trigonal Te (P3121), interstitial Al / HSE06 (remark: a lower state may be missing; a charge may not be stable; a further charge may be stable; this method missed its lab check) / lowest stable charge state -1 e
structurally amorphous Ti54W36N10, melt-quenched, atoms at rest / PBEsol + Kubo-Greenwood (remark: the same calculation in r2SCAN missed its lab check on glasses; a learned potential made the glass) / residual electrical resistivity 144 uOhm cm
B-tantala, Pd incorporated on the Ta sublattice, in the growth that favours it most, with chemical potentials relative to the elements of -0.08 eV for Pd and -8.07 eV for Ta / r2SCAN with HSE06 band edges (remark: an unsure finite-size correction; not checked against measurements) / formation energy E_f of the defect with charge -5 for a Fermi level at the top of the valence band 18.81 eV
reaction AlH3(N(CH3)3)* → AlH3* + N(CH3)3* on Al/Cu-terminated θ-CuAl2(101) / RPBE//rev-vdW-DF2 (remark: the barrier may be far too high, as the path may not begin at the reactant's lowest pose; it probably has a faster way to split) / E_TS relative to the gas-phase reactant 0.22 eV
amorphous Ga-Zn oxide (Ga:Zn = 2:1), O atom (bonded to 2 Ga and 1 Zn at 1.84 to 2.02 Å), defect-free, quenched sample 6 / HSE06 on r2SCAN geometries (remark: such values missed their lab check; a learned potential made the glass) / C_Q(¹⁷O) 5.20 MHz
N vacancy with 2 H atoms added near the interface between Al2SiO5 and GaN(0001), 1.5 Å into the GaN from interface 1, the Ga face, (0001), of GaN against Al2SiO5 / HSE06 (remark: one site in one model; the defect moves or rebonds away from this site; includes a wider rearrangement of the stack; not checked against measurements) / E_pass (vs. H2 molecules, E_F at GaN midgap, exothermic if negative) 1.19 eV
clean (001) surface of monoclinic WO3, ordered monolayer of the thiol C11H25NS (R-SH → RS* + H*, R = 11-aminoundecyl, H* on a surface anion) / optB88-vdW on rev-vdW-DF2 geometries (remark: this kind of calculation missed its lab check; at one density or more, protons moved, so the layer isn't quite the equation's product) / optimal packing density in terms of energy per molecule, comparing 1.84 and 3.69 3.69 molecules/nm²
wurtzite GaN (P63mc), As on N's site next to a vacancy of N, net spin 1 μB at charge 0 and 0 μB at charge -1 / HSE06 / generalised configuration coordinate offset ΔQ between the 0 and -1 charge states 2.59 amu^½ Å / largest single-atom relaxation between charge states 0 and -1 0.17 angstrom
α-cristobalite SiO2(101) with 4.9 single silanols per nm², band of the rock of CH3 bonded to N (mixed with the antisymmetric deformation of CH3 bonded to N; Si-N stretch of N bonded to two C and Si; the highest in wavenumber of 4 such; one mode per cell) at the reacting site after the step O-H* + SiMe2(NMe2)2 → O-SiMe(NMe2)2* + CH4, 1.6 nm² cell / PBEsol (remark: not checked against measurements; the product may have lower forms; rough, from few k-points) / IR band intensity per simulation cell (sum over both field directions parallel to the surface) 81 km/mol
A-lanthana, Fe incorporated on the La sublattice, charge +2, spin 7/2, about Cs symmetry, nucleus: La with 7 O at 2.34 to 2.72 Å, 3.41 Å from the atom with the most spin, mean of 2 alike / PBEsol on HSE06 geometries (remark: hardly checked against measurements for such a metal; not a gapped ground state in this method; the isotropic part lacks core polarization) / ¹³⁹La Fermi contact hyperfine coupling 5.88 MHz / ¹³⁹La dipolar hyperfine term A_dip (A∥ = A_iso + 2A_dip) 0.88 MHz
single Si vacancy in the near-interface region of Si4O5N2 on (001)-oriented Si, 2.1 Å into the Si from interface 1, at a site bonded to 4 Si / HISS (remark: one site in one model; a nearby site is lower; a lower state of another sort isn't counted; a broken-symmetry spin state; the same calculation in HSE06 missed its lab check) / effective U for charge state +1 0.52 eV / effective U for charge state 0 0.67 eV / effective U for charge state -1 0.70 eV
a C dangling bond (backed by three Si) with added OH near the interface of Al2O3 on 4H-SiC(0001), 1.0 Å into the 4H-SiC from interface 2, the C face, (000-1), of 4H-SiC against Al2O3 / r²SCAN (remark: one site in one model; one charge is only metastable; a lower structure may be missing; includes a wider rearrangement of the stack; involves a charge that breaks a bond of the interface's own; the carrier is trapped on other atoms nearby; its depth differs with its charge; the same calculation in HSE06 missed its lab check) / -1/-2 trap level above the valence band edge of 4H-SiC -0.23 eV